tetragonal Lu3 Ni2 Rh1 (P4/mmm) by vdW-DF2 => DOS near E_F (about ±0.2 eV) 0.659 states/eV per atom, Voigt–Reuss–Hill shear modulus 34.87 GPa, aggregate Young's modulus Y (VRH) 92.82 GPa, elastic stiffness constant C11 134.5 GPa, elastic stiffness constant C12 71.27 GPa, elastic stiffness constant C13 66.94 GPa
rhombohedral Hg2 S2 Se3 Zn3 (R3m) by HSE06 => computed energy gap 0.77 eV
Ti3Ru (Immm), on the lattice of Zr3Ru by HSE06 => lowest zone-centre optic mode frequency (negative when imaginary) 14.30 cm^-1
tetragonal Hf3 Te2 (I4/mmm), +1.5% biaxial strain in the (001) plane, other dimensions held by optB88-vdW => DOS near E_F (about ±0.2 eV) 0.595 states/eV per atom, direction-averaged in-plane stress σ_ip (positive for tension) 3.046 GPa
InGaAlSb3 (Imm2) by DD-r²SCANH => computed energy gap 0.89 eV
monoclinic Cu2 S1 Se1 Si1 Te2 Zn1 (Cm) by MACE-MPA-0 (machine-learned potential) => volume 23.7 Å^3/atom
cubic Ir1 Ta3 (Pm-3n) by HISS+SOC => volume 16.8 Å^3/atom
Heusler ScPd2In by optB88-vdW => lowest zone-centre optic mode frequency (negative when imaginary) 96.01 cm^-1
tetragonal Co1 In2 Sc3 (P4/mmm), -2.4% biaxial strain in the (110) plane by HSE06 (remark: doubtful) => DOS near E_F (about ±0.2 eV) 0.266 states/eV per atom, strain energy 12.56 meV per atom
orthorhombic Br1 Ca1 Cs1 I3 Rb1 (Imm2) by r2SCAN => orientationally averaged electronic relative permittivity ε_r,∞ 2.882, zero-frequency electronic refractive index (directional average) 1.698
monoclinic Mg1 S6 Sr5 (C2/m) by r2SCAN (remark: without LO-TO splitting) => highest-frequency Γ mode without LO–TO splitting 266 cm^-1
orthorhombic Nb11 Os1 (Immm), at 3 GPa by HISS => volume 17.2 Å^3/atom
trigonal Li2 P2 Zr1 (P-3m1) by r2SCAN => formation energy from the elements -1.09 eV atom⁻¹
GaAl3As2BiSb (Cm) by LDA (remark: doubtful: it includes the strain energy of another functional's geometry) => formation energy from the elements -0.19 eV atom⁻¹
rhombohedral I1 La1 Na2 O6 (R-3) by MACE-MPA-0 (machine-learned potential) => lowest zone-centre optic mode frequency (negative when imaginary) 101.5 cm^-1
rhombohedral Al1 In3 P3 Sb1 (R3m) by PBEsol => elastic stiffness constant C44 25.43 GPa, isotropic Poisson ratio (VRH) 0.305, Vickers hardness H_V from an empirical formula 4.106 GPa, polycrystalline P-wave velocity 4.570 km/s, polycrystalline transverse sound velocity 2.420 km/s, Debye characteristic temperature from elastic data 271.1 K
orthorhombic Ge1 Ta1 Ti1 (Pmmn) by PBEsol => polycrystalline P-wave velocity 4.932 km/s, polycrystalline transverse sound velocity 2.484 km/s, Debye characteristic temperature from elastic data 324.8 K
rhombohedral Cd1 Mg1 Te3 Zn1 (R3m) by r2SCAN => hole eff. mass (directional harmonic avg.) 0.311 m_e
cubic Mn1 Rh1 Si1 Ti1 (F-43m) by r2SCAN => theoretical density 7.734 g/cm³, ⟨d_NN⟩ 2.536 Å, lattice constant a 5.856 Å, mean distance between the silicon site and the 8 closest atoms 2.536 Å
Ta2O5 (C2/m), +2% biaxial strain in the (100) plane by HSE06+BSE => E_B of the lowest-lying direct exciton 0.719 eV, excitation energy of the lowest-lying bright excitonic state 3.579 eV, refractive index at 589 nm including excitonic effects 2.164 [experiment: unstrained Ta2O5 (phase not stated): refractive index = 2.28 (at 400 nm)]
orthorhombic C1 Hf3 Si1 (Cmcm) by r2SCAN => formation energy from the elements -0.89 eV atom⁻¹
monoclinic O8 Ta2 W1 (Cm), +2.25% biaxial strain in the (001) plane, other dimensions held by r2SCAN (remark: without LO-TO splitting) => highest-frequency Γ mode without LO–TO splitting 907 cm^-1
YCuRh2C (P4/mmm) by r²SCAN+D3(BJ)-ATM => volume 14.1 Å^3/atom
tetragonal Al5 Rh4 Ta1 (P4/mmm) by mBEEF => DOS near E_F (about ±0.2 eV) 0.296 states/eV per atom